## anatase TiO2 with 3 Sc for Ti and 1 interstitial Sc in 16 formula units, lowest arrangement found, stress-free, space group P1, the ideal anatase cell's axes a ≤ b, single domain at 0 K and fixed strain
PBEsol results
remark: the same calculation in r2SCAN+rVV10 missed its lab check; the cell is polar, so this may be a frozen ferroelectric's response
lowest principal value of the static dielectric constant κ: 22.8
second-largest eigenvalue of the total (electronic + ionic) dielectric tensor: 70.4
largest eigenvalue of the static dielectric tensor: 71.3

## β-Ga2O3 in C2/m, Sn on Ga's site, octahedral Ga site, charge +1
r2SCAN results
on-site IFC of Sn (softest axis): 23.1 eV/Å²
on-site IFC of Sn (intermediate axis): 30.3 eV/Å²
on-site spring constant k<sub>max</sub> of tin in the direction of greatest stiffness: 33.6 eV/Å²

## substitutional arsenic impurity on a host site 2.3 Å below the stepped (10-15) face of ruthenium
BEEF-vdW on rescaled rev-vdW-DF2 geometries results
remark: the same calculation in rev-vdW-DF2 missed its lab check on pure metals
ΔE for host + AsH<sub>3</sub>(g) → host with As in place of one Ru + 3/2 H<sub>2</sub>(g) + Ru(s): -0.32 eV
ΔE<sub>seg</sub> (this site minus the equivalent site at 3.9 Å depth): -0.36 eV

## PdBi in P21/c, r2SCAN structure, axes a < c < b
r2SCAN + Boltzmann transport with a constant mean free path results
remark: this method missed its lab check; the bands' parts of the mean Hall coefficient nearly cancel, so unequal scattering could change even its sign
direction-averaged ordinary low-field Hall coefficient R<sub>H</sub> at 295 K (negative for electrons): 0.339 ×10⁻¹⁰ m³/C

## gas-phase dissociative electron attachment e⁻ + MoOCl(OEt) → MoCl(OEt)⁻ + O
PBE0-D3(BJ)//ωB97X-D3(BJ) results
remark: not checked against measurements
0 K thermochemical threshold energy: 5.06 eV

## GaN (wurtzite), Li content 12.5% and Hf content 25% of cation sites, stress-free, one quasi-random Ga30Hf12Li6N48 cell
r2SCAN results
remark: not checked against measurements
lattice parameter a: 3.320 Å
cell length c: 5.144 Å

## wurtzite-type GaN with scandium substituted on 50% of the cation sites, (0001) film at -2% biaxial strain, one quasi-random Ga24Sc24N48 cell, uniform polarization reversal through the layered hexagonal structure
HSE06 on r2SCAN+rVV10 geometries results
remark: not checked against measurements
barrier height for polarization switching: 303.5 meV per formula unit

## pristine GaN(10-10), C atom (bonded to H and 2 C; one of 5 alike) of intact adsorbed aniline, coverage 1.01 per nm²
PBEsol ΔSCF on r2SCAN+rVV10 geometries results
remark: not checked against measurements
core-level C 1s binding-energy shift (relative to C bonded to H and 2 C in gaseous aniline, 1.39 and 1.40 Å from its heavy neighbours): 0.27 eV

## AlN in P63mc, cleavage through a sheet of B on Al sites in the (10-10) plane, wurtzite structure, 1.62 B per nm² or 1 per 4 primitive cells of the plane, neutral cell, cut between atomic planes 1.79 Å apart, with Al and N outermost on both sides
r2SCAN results
tensile stress across the cleavage plane when rigidly opened by 0.25 Å: 38.2 GPa
tensile stress across the cleavage plane when rigidly opened by 0.45 Å: 44.5 GPa
tensile stress across the cleavage plane when rigidly opened by 0.65 Å: 42.1 GPa
tensile stress across the cleavage plane when rigidly opened by 0.9 Å: 34.7 GPa
tensile stress across the cleavage plane when rigidly opened by 1.4 Å: 19.0 GPa
tensile stress across the cleavage plane when rigidly opened by 2.2 Å: 5.95 GPa

## amorphous Al<sub>2</sub>O<sub>3</sub> with 7.2×10¹⁴ OH/cm², reaction O-H* + Mo(PhEt)2 → O-Mo(PhEt)(PhEt·H)* (Mo(PhEt)2 = bis(ethylbenzene)molybdenum) at a full inhibitor layer of ethanol (bound by EtOH + OH* → C2H5O* + H2O; 5.4 per nm²), 1.11 nm² cell, gas at 10 Pa
transition-state theory on rev-vdW-DF2//r2SCAN+rVV10 results
remark: not checked against measurements; a spectator ligand has slipped on or left its metal; crowded by its periodic images; from a constrained structure, not a true saddle; one patch of a glass that a learned potential made; the product can fall back, so it assumes a further step that takes 1 s; the slab has a lower form; with estimated vibrations
log10 of the net turnover frequency in s⁻¹ at 150 °C, neglecting competing reactions: -51.3
log10 of the net turnover frequency in s⁻¹ at 250 °C, neglecting competing reactions: -44.6
log10 of the net turnover frequency in s⁻¹ at 350 °C, neglecting competing reactions: -40.0

## reaction SiCl<sub>2</sub>N(CH<sub>3</sub>)<sub>2</sub>* → N(CH<sub>3</sub>)<sub>2</sub>* + SiCl<sub>2</sub>* on Si-terminated PtSi(011) (axes b < a < c)
harmonic transition-state theory on rev-vdW-DF2 results
remark: this method missed its lab check on barriers
decadic logarithm of the forward rate coefficient in s⁻¹ at 200 °C: 6.5
decadic logarithm of the forward rate coefficient in s⁻¹ at 300 °C: 7.7
decadic logarithm of the forward rate coefficient in s⁻¹ at 400 °C: 8.5
300 °C reverse rate constant per site at unit coverages, log10(k/s⁻¹): 6.2

## layered hexagonal phase of Al<sub>0.67</sub>Sc<sub>0.33</sub>N with an indium cation fraction of 16.7%, constrained to stay flat, stress-free, one quasi-random Al24Sc16In8N48 cell
PBEsol results
remark: not checked against measurements
lattice parameter a: 3.503 Å
cell length c: 4.410 Å

## MoCl5 + (CH3)2NNH2 → Mo(CH3N(CH3)NH)Cl4 + HCl (protonolysis, gas phase)
transition-state theory with Eckart tunneling on ωB97M-V//ωB97X-D3(BJ) results
remark: this method missed its lab check on rates; overstated, as the saddle lies below the reactants
log10(k<sub>∞</sub>/cm³ molecule⁻¹ s⁻¹) at 100 °C: -10.0
log10(k<sub>∞</sub>/cm³ molecule⁻¹ s⁻¹) at 200 °C: -11.1
log10(k<sub>∞</sub>/cm³ molecule⁻¹ s⁻¹) at 300 °C: -11.9
log10(k<sub>∞</sub>/cm³ molecule⁻¹ s⁻¹) at 400 °C: -12.4

## gaseous GeHF2, name: difluorogermyl radical
ωB97M-V//ωB97X-D3(BJ) results
Ge 4p character of the orbital vacated on vertical ionization: 41 %
Ge 4s character of the orbital vacated on vertical ionization: 23 %
F 2p character of the orbital vacated on vertical ionization: 18 %
H 1s character of the orbital vacated on vertical ionization: 14 %
hole-orbital weight outside the occupied free-atom shells (vertical ionization): 5 %
r<sub>rms</sub> (ionized orbital, vertical ionization): 1.6 Å

## beta-Si<sub>3</sub>N<sub>4</sub>, C–vacancy defect pair (C<sub>N</sub>–V<sub>N</sub>), charge 0, on the N site with 3 Si at 1.73 Å and the N site with 3 Si at 1.73 to 1.74 Å, atom: N with 3 Si at 1.70 to 1.75 Å, 2.9 Å from the defect
HSE06 ΔSCF on r2SCAN geometries results
remark: such values missed their lab check
N 1s core-level shift relative to the same site in the perfect crystal: 0.26 eV
N 1s core-level binding energy shift relative to the average over N sites in the perfect crystal: 0.36 eV

## dissociation of gaseous In(OH)<sub>3</sub>⁻ into In(OH)<sub>2</sub>⁻ and OH
ωB97M-V//ωB97X-D3(BJ) results
remark: not checked against measurements
dissociation energy D_0: 2.42 eV

## α-PbO2-type TiO2 with 1 Zn for Ti and 2 F for O in 8 formula units, lowest arrangement found, stress-free
PBEsol results
remark: the same calculation in r2SCAN+rVV10 missed its lab check; these methods wrongly put other TiO2 phases below rutile; the α-PbO2-type cell's phonons weren't tested
energy difference ΔE relative to the rutile structure: 8.1 meV per formula unit

## free-standing (010) slab of polar orthorhombic (Pca21) ZrO<sub>2</sub> with 6 cation layers, polar axis c, at -3% biaxial strain, bare
r2SCAN+rVV10 results
remark: not checked against measurements; the k-mesh can miss a band edge
electron affinity from the bulk band edge for the surface with the higher vacuum level: 3.45 eV
electron affinity E<sub>vac</sub> − E<sub>C</sub> (bulk E<sub>C</sub>, lower of the two faces' vacuum levels): 3.42 eV

## W_Ta in a-TaN, mean over sites
PBEsol on r2SCAN geometries results
remark: not checked against measurements; a learned potential made the glass; some hops don't start from their lowest state; some hops differ from the host atom's; sites were chosen for an easy hop of the host's atom
binding energy to a neighboring Ta vacancy (positive = attractive): -0.18 eV
difference in vacancy-mediated diffusion activation energy from Ta self-diffusion, taken as barrier difference less vacancy binding energy: 0.02 eV

## clean amorphous InGaZnO<sub>4</sub> surface, Al atom (bonded to O and 2 C, and to O of the surface) of intact adsorbed AlMe2(OiPr), coverage 0.86 per nm²
r2SCAN ΔSCF on r2SCAN+rVV10 geometries results
remark: its lab check passed, but had no case like this; one small patch, and a learned potential made the glass; its calibration, in a metal, may not carry over
Al 2p3/2 core-electron binding energy (CEBE) from the adsorbate-free substrate's vacuum level on a scale anchored to one measured line: 78.57 eV

## isolated neutral Ca–Cu atom pair, lowest electronic state found, spin-unrestricted
scalar-relativistic r2SCAN results
N<sub>α</sub> − N<sub>β</sub> at R = 1.8 Å: 1
N<sub>α</sub> − N<sub>β</sub> at R = 2 Å: 1
N<sub>α</sub> − N<sub>β</sub> at R = 2.2 Å: 1

## wurtzite-type Al<sub>0.75</sub>Sc<sub>0.25</sub>N with yttrium substituted on 12.5% of the cation sites, stress-free, one quasi-random Al30Sc12Y6N48 cell, lowest unconstrained path found for polarization reversal in 48 formula units
r2SCAN+rVV10 results
volume per cation site at the transition state: 24.31 Å3
c/a at the transition state: 1.511
calculated energy band gap (at the transition state): 3.06 eV

## gaseous CoOF2⁺, triplet, cation of: difluorooxocobalt
ωB97X-D3(BJ) results
remark: lacks the spin-orbit correction
R_Co–O: 2.166 Å
central atom–ligand distance d(Co–F): 1.673 Å
F–Co–F interatomic angle: 152 °
F–Co–O angle: 104 °

## gas-phase dissociative ionization e⁻ + SnMe3(SMe) → SnMe3⁺ + SMe + 2 e⁻
r2SCAN-D4//ωB97X-D3(BJ) results
remark: not checked against measurements
0 K thermochemical threshold energy: 9.33 eV

## gaseous Ni(EtCp), name: (ethylcyclopentadienyl)nickel
ωB97M-V//ωB97X-D3(BJ) results
remark: a ground state's spin is unsure
Ni 4s character of the excess-electron orbital in the relaxed anion: 74 %
residual weight of the relaxed anion's extra-electron orbital after projecting out the occupied free-atom shells: 21 %
r<sub>rms</sub> of the extra electron's orbital in the relaxed anion: 2.3 Å

## HfN(110) surface in Fm-3m, #225, 16.0 Å slab, relaxed in the 1×1 cell, cut between atomic planes 1.60 Å apart, with Hf and N outermost on both sides, for the N atom 1.52 Å below the outermost atom
r2SCAN results
remark: r2SCAN probably overstates the clean faces' magnetism
outward relaxation relative to the bulk-terminated position: 0.05 Å
displacement parallel to the surface from the ideal bulk site: 0.00 Å
net Bader charge: -1.96 e
minimum N-Hf distance: 2.209 Å
site-resolved magnetic moment: 0.01 Bohr magnetons

## Rh(acac)(cod) adsorbed on Rh(111) precovered with 3.8 NH per nm², 1.57 nm² cell, acac: acetylacetonate, cod: 1,5-cyclooctadiene
rev-vdW-DF2 results
Bader charge on the adsorbate (net): -0.49 e
ΔWF on adsorption: -0.62 eV
highest adsorbate normal-mode frequency (harmonic approximation): 3040 cm^-1

## H* on Mo(110) with 1.8 pre-adsorbed CH<sub>2</sub>CHCHCH<sub>2</sub>* per nm², 1.12 nm² cell
rev-vdW-DF2 results
Bader charge on the adsorbate (net): -0.46 e
ΔWF on adsorption: 0.03 eV
highest adsorbate normal-mode frequency (harmonic approximation): 1230 cm^-1

## pristine TiN(100), reaction [CH3S]* + MoCl5 → Cl* + [CH3S]MoCl4 at a full inhibitor layer of methanethiol (bound by MeSH → CH3S* + ½ H2; 6.2 per nm²), 1.78 nm² cell, gas at 10 Pa
transition-state theory on rev-vdW-DF2//r2SCAN+rVV10 results
remark: not checked against measurements; from a constrained structure, not a true saddle; its electronic state is in doubt; other bonds change too; the adsorbed precursor is ionized, so this holds only at about one per cell; with estimated vibrations
log10 of the net turnover frequency in s⁻¹ at 250 °C, neglecting competing reactions: -2.0
log10 of the net turnover frequency in s⁻¹ at 400 °C, neglecting competing reactions: -2.0
log10 of the net turnover frequency in s⁻¹ at 550 °C, neglecting competing reactions: -1.9

## α-cristobalite SiO2(101) with 4.9 single silanols per nm², Br atom (bonded to Hf; accepting an H bond from O; one of 4 alike) of intact adsorbed HfBr4, coverage 0.61 per nm²
HSE06 ΔSCF on r2SCAN+rVV10 geometries results
remark: not checked against measurements
Br 3d5/2 CLS vs. Hf-bonded Br in gas-phase HfBr<sub>4</sub>: -1.68 eV

## the gas-phase dissociative electron attachment e⁻ + AlH(NEtMe2) → AlH⁻ + NEtMe2
CCSD(T)//ωB97X-D3(BJ) results
remark: not checked against measurements
0 K thermochemical threshold energy: 0.55 eV

## Ta(NH)Cl<sub>2</sub>*-to-Ta(HCl)NCl* step on an ε-TaN(10-11) slab terminated by N atoms
optB88-vdW//rev-vdW-DF2 results
remark: this method puts whole depositions too far uphill
reaction energy at infinite separation of the adsorbed species: 2.41 eV